Formula	Space group	Case	Method	Enthalpy of dissolution per Ca atom [eV]	Solution enthalpy ΔH_sol of Ca at the solid solubility limit [eV]	Misfit volume of Ca [Å³]
C4Ta3Ti	Pm-3m	dilute Ca dopant	r²SCAN	0.71	1.17	6.2